Simulation summary

Within r2SCAN meta-GGA, Te_Se in MgZn₃Se₄ (space group P-43m) (1-in-16 replacement) is found to have a length of lattice vector a of 5.766 Å, an average distance from the dopant site to its 4 nearest neighbors of 2.637 Å and a relative change in volume per atom of 1.526 %.
P_Ga⁰ (site 5 of 8) in Ga₈P₃As₅ (space group R3m) (relative to the pure elements, supercell of 48 atoms) was studied in DFT-LDA (remark: doubtful: it includes the strain energy of another functional's geometry), where its formation energy equals 2.53 eV.
Cd3Ga2HfO8 (space group P1) was studied in HSE06 hybrid DFT, where its calculated maximum gap around the Fermi energy equals 2.697 eV and its calculated electronic gap between occupied and empty levels equals 2.697 eV.
Cd₂OS (space group I-42d) was studied in GGA-PBEsol, where its calculated Eg (direct) equals 0.175 eV.
Pb substituting for Al (site 4 of 5) in Pt3NiAl5 (space group P3m1) (1 in 20) was studied in GGA-PBEsol, where its N(E) within ~0.4 eV of EF equals 0.530 states/eV per atom.
V_Pd⁰ (next to 2 In, 8 Pd and 2 W) in WPd₆In (space group P4/mmm) (supercell of 32 atoms) was studied in GGA-PBEsol, where its N(E) within ~0.4 eV of EF equals 0.645 states/eV per atom.
Within HSE06 hybrid DFT, V_As⁰ (next to 4 Ga) in InGa₃P₂As₂ (space group P3m1) (supercell of 32 atoms) is found to have a calculated maximum gap around the Fermi energy of 0.417 eV and a calculated electronic gap between occupied and empty levels of 0.000 eV.
Within MACE-MPA-0 (machine-learned potential), Ba substituting for Rb (4-fold site) in Rb2PdO2 (space group Cmc21) (1 in 12) is found to have a substitution energy E_sub of -1.36 eV.
RbKAg₂Cl₆ (space group P-1) was studied in SevenNet-l3i5 (machine-learned potential) (remark: doubtful: it relaxed to a cell whose proportions differ from the given one's by over 8%), where its V/N equals 33.5 Å³ per atom.
In₂SeS (space group P-6m2) was studied in SevenNet-l3i5+D3(BJ) (machine-learned potential), where its ΔEf equals -0.54 eV atom⁻¹.
Sc_Zr (3-fold site) in 312 MAX phase Zr₃C₂Sn (1-in-18 replacement) was studied in r2SCAN+SOC (remark: doubtful), where its substitution energy E_sub equals 0.04 eV.
Within vdW-DF-cx, In6ReSe7 (space group P1) (far pair) is found to have a calculated electronic gap between occupied and empty levels of 0.000 eV.
The (10-10) facet of Ti₂CuAl₃ (space group P6₃/mmc) (slab thickness = 4.4 Å) was studied in r2SCAN meta-GGA, where its vacuum work function equals 4.14 eV.
Within SG4, Y₃Sn₄ (space group Cmcm) is found to have a ΔEf of -0.81 eV atom⁻¹.
The (100) surface of BiTeS2O (space group P4/nmm) (11.8 Å film) was studied in r2SCAN+rVV10, where its N(E) within ~0.2 eV of EF equals 0.262 states/eV per atom.
Within GGA-PBEsol, Cr_V in VMo₂S₄ (space group P-1) (1-in-4 replacement) (remark: doubtful: the cells may differ in a second way, such as a distortion that only some of them made, so their differences needn't come from the stated change) is found to have a N(E) within ~0.4 eV of EF of 0.491 states/eV per atom.
Fr₃TeSe (space group P-6) was studied in HSE06 hybrid DFT, where its calculated maximum gap around the Fermi energy equals 1.936 eV and its calculated electronic gap between occupied and empty levels equals 1.936 eV.
Within DFT-LDA, the (11-20) facet of CsO₃Cl (space group R3m) (slab thickness = 12.7 Å) is found to have a calculated Eg (direct) of 5.239 eV.
Within HSEsol, Ti2WMoC4 (space group R3m) is found to have a N(E) within ~0.2 eV of EF of 0.282 states/eV per atom.
Ni_Ti⁰ (next to 5 Ge) in Ti₄NbNi₃Ge₄ (space group Pm) (supercell of 24 atoms) was studied in r2SCAN+rVV10, where its N(E) within ~0.4 eV of EF equals 0.696 states/eV per atom.
Within BEEF-vdW, Ta_Hf in HfWSi (space group Pnma) (1-in-8 replacement) is found to have a N(E) within ~0.4 eV of EF of 0.437 states/eV per atom.
Mg₂NiPdO₆ (space group R3) was studied in r2SCAN meta-GGA, where its mass per unit volume equals 5.204 g/cm³, its average distance from each atom to its closest neighbor equals 1.916 Å, its length of lattice vector a equals 5.018 Å, its c equals 13.59 Å, its average distance from Ni to its 6 nearest neighbors equals 1.885 Å and its average distance from Pd to its 6 nearest neighbors equals 1.998 Å.
Au_Pd⁰ (4-fold site) in La₂Pd₃AuAs₄ (space group P-4m2) (supercell of 30 atoms) was studied in r2SCAN meta-GGA, where its average outward breathing displacement of the defect's nearest neighbours equals 0.058 Å and its greatest distance moved by any host atom equals 0.063 Å.
V2IrRh5 (space group Amm2) was studied in PET-OMAD-S (machine-learned potential), where its incompressibility equals 278 GPa.
Cd₂Zn₅S₅Se₂ (space group R3m) was studied in HSE06 hybrid DFT, where its calculated maximum gap around the Fermi energy equals 2.435 eV and its calculated electronic gap between occupied and empty levels equals 2.435 eV.
Within r2SCAN+rVV10, MnAs2F12 (space group P-1) is found to have a calculated band gap of 3.16 eV.
Ni₃SiGe₃ (space group Cm) was studied in r2SCAN meta-GGA, where its V/N equals 13.9 Å³ per atom.
Y_Ca⁰ (next to 10 Ca and 2 Y) in Ca₈Y (space group I4/mmm) (supercell of 27 atoms) was studied in HSE06 hybrid DFT, where its N(E) within ~0.4 eV of EF equals 0.975 states/eV per atom.
Zn substituting for Ge in Sr2NiGe (space group R3m) (1 in 7) was studied in r2SCAN meta-GGA, where its N(E) within ~0.4 eV of EF equals 0.796 states/eV per atom.
Within HSE06 hybrid DFT, Re_Si (site 2 of 2) in coesite (SiO₂) (1-in-8 replacement) is found to have a length of lattice vector a of 7.406 Å, a unit-cell edge length b of 12.35 Å, a c of 7.367 Å, an average distance from the dopant site to its 4 nearest neighbors of 1.874 Å and a relative change in volume per atom of 3.814 %.
V_O⁰ (site 3 of 3) in BaSe₂O₅ (space group C2/c) (supercell of 32 atoms) was studied in r2SCAN+D3(BJ), where its average outward breathing displacement of the defect's nearest neighbours equals -0.512 Å and its greatest distance moved by any host atom equals 0.529 Å.
Co_Pd in RhPdGa (space group I4mm) (1-in-9 replacement) was studied in r2SCAN+rVV10, where its substitution energy E_sub equals 0.76 eV.